First-principles data

crystal	symmetry	system	theory	remark	result
RuCoCu2(1 1 0) surface	P4/mmm, no. 123	t_film = 8.8 Å	LDA	-	density of states within about 0.2 eV of the Fermi energy 1.380 states/eV per atom; spin polarization near EF -20.76 %; highest spin moment of any atom 1.775 μB
MnFe2Ni3(1 0 1) surface	P4/mmm, no. 123	t_film = 9.5 Å	HSE06	-	density of states within about 0.2 eV of the Fermi energy 0.351 states/eV per atom; spin polarization near EF -32.60 %; highest spin moment of any atom 4.057 μB
Zr3Ti2TaN6(0 1 0) surface	C2/m, no. 12	t_film = 4.7 Å	r²SCAN	-	density of states within about 0.2 eV of the Fermi energy 0.548 states/eV per atom
BaZn(1 1 0) surface	Pm-3m, no. 221	t_film = 5.6 Å	vdW-DF3-opt1	-	density of states within about 0.2 eV of the Fermi energy 1.303 states/eV per atom
ScMoC2	-	(11-20) film, about 8 Å thick (on the ordered crystal's own axes), with Y for the outermost Sc	HISS	-	density of states within about 0.2 eV of the Fermi energy 0.107 states/eV per atom; spin polarization near EF 97.33 %; highest spin moment of any atom 0.821 μB
Ta2VSi2(1 0 0) surface	P4/mbm, no. 127	t_film = 9.7 Å	N12	-	density of states within about 0.2 eV of the Fermi energy 0.771 states/eV per atom
AuTe2Cl	Cm	(010) surface, 6.0 Å film	HSE06	doubtful	density of states within about 0.2 eV of the Fermi energy 0.170 states/eV per atom
tetragonal Cs2AgF4(0 0 1) surface	-	t_film = 14.4 Å	r²SCAN	-	density of states within about 0.2 eV of the Fermi energy 0.460 states/eV per atom
DyCuOSe	P4/nmm, no. 129	-	PBEsol+SOC	not the ground state	density of states within about 0.2 eV of the Fermi energy 1.600 states/eV per atom; highest spin moment of any atom 4.672 μB; max. abs. orbital moment on a single atom 2.897 μB
PtCuAl4(0 0 1) surface	C2/m, no. 12	t_film = 7.0 Å	r²SCAN	-	density of states within about 0.2 eV of the Fermi energy 0.403 states/eV per atom
HfPdNiAl	P-3m1	(11-20) surface, 10.4 Å film	r2SCAN+rVV10	-	density of states within about 0.2 eV of the Fermi energy 0.580 states/eV per atom
TaRh4Al5(1 1 0) surface	P4/mmm, no. 123	t_film = 6.2 Å	HSE06	-	density of states within about 0.2 eV of the Fermi energy 0.458 states/eV per atom
CaPtCuGa2(1 0 0) surface	I-4m2, no. 119	t_film = 4.1 Å	r2SCAN+SOC	doubtful	density of states within about 0.2 eV of the Fermi energy 0.506 states/eV per atom
Ca2AgAuAs2	-	(11-20) thin film, thickness ~9 Å, Hg replacing the outermost Ag atoms	LDA	-	density of states within about 0.2 eV of the Fermi energy 0.357 states/eV per atom
Sc2AlSi2	P4/mbm	(100) surface, 16.4 Å film	r2SCAN+rVV10	-	density of states within about 0.2 eV of the Fermi energy 0.432 states/eV per atom
CoPt5	Cmmm, no. 65	-	GGA-PBEsol	-	density of states within about 0.2 eV of the Fermi energy 1.312 states/eV per atom; spin polarization near EF -31.07 %; Voigt–Reuss–Hill shear modulus 101.5 GPa; E_Hill 271.1 GPa; highest spin moment of any atom 2.071 μB; Hill-averaged Poisson ratio 0.335
CaAu2AgZn2	P-3m1, no. 164	-	HSE06	-	density of states within about 0.2 eV of the Fermi energy 0.311 states/eV per atom
La5As4Bi	I4/mmm, no. 139	-	HSE06	-	density of states within about 0.2 eV of the Fermi energy 0.048 states/eV per atom
quaternary Heusler CrFeCoGe	F-43m	(110) surface, 4.0 Å film	r²SCAN	-	density of states within about 0.2 eV of the Fermi energy 1.065 states/eV per atom; spin polarization near EF 11.52 %; highest spin moment of any atom 2.111 μB
AgSn2Bi	P21/m, no. 11	-	TASK	-	density of states within about 0.2 eV of the Fermi energy 0.394 states/eV per atom
VO	R-3m	(11-20) surface, 5.3 Å film	GGA-PBEsol	-	density of states within about 0.2 eV of the Fermi energy 0.617 states/eV per atom; spin polarization near EF 15.25 %; highest spin moment of any atom 0.740 μB
HfZr3Nb(0 1 0) surface	P-1, no. 2	t_film = 21.0 Å	HSE06	-	density of states within about 0.2 eV of the Fermi energy 0.924 states/eV per atom
YbNiAl(10-10) surface	P-62m, no. 189	t_film = 11.4 Å	HSE06	doubtful	density of states within about 0.2 eV of the Fermi energy 0.505 states/eV per atom
MgAgCu(0 0 1) surface	P4/nmm, no. 129	t_film = 10.0 Å	r2SCAN+SOC	-	density of states within about 0.2 eV of the Fermi energy 0.350 states/eV per atom
SrMnPdAs2	I-4m2	(100) surface, 8.3 Å film	GGA-PBEsol	-	density of states within about 0.2 eV of the Fermi energy 0.589 states/eV per atom; spin polarization near EF -4.17 %; highest spin moment of any atom 2.666 μB
WPd3Cu2(1 1 0) surface	P4/mmm, no. 123	t_film = 5.9 Å	GGA-PBEsol	-	density of states within about 0.2 eV of the Fermi energy 0.603 states/eV per atom
LaPdGaAl	R3m, no. 160	-	r2SCAN+SOC	-	density of states within about 0.2 eV of the Fermi energy 0.596 states/eV per atom; average Fermi velocity 4.203 10⁵ m/s
Sr2PtZn(0 1 0) surface	P21/m, no. 11	t_film = 8.8 Å	r2SCAN+SOC	-	density of states within about 0.2 eV of the Fermi energy 0.422 states/eV per atom
Sr2CuO2ClI(1 0 0) surface	I4mm, no. 107	t_film = 7.9 Å	r²SCAN	-	density of states within about 0.2 eV of the Fermi energy 0.211 states/eV per atom
Sc2Ni2Zn	-	(010) thin film, ≈8-Å-thick layer with the outermost Ni substituted by Ir, indices in the ordered crystal's lattice basis	GGA-PBEsol	-	density of states within about 0.2 eV of the Fermi energy 0.685 states/eV per atom
Pd3Sn(1 0 0) surface	I4/mmm, no. 139	t_film = 6.1 Å	SOGGA	-	density of states within about 0.2 eV of the Fermi energy 0.444 states/eV per atom
TiBi4(0 0 1) surface	C2/c, no. 15	t_film = 4.5 Å	r²SCAN	-	density of states within about 0.2 eV of the Fermi energy 0.522 states/eV per atom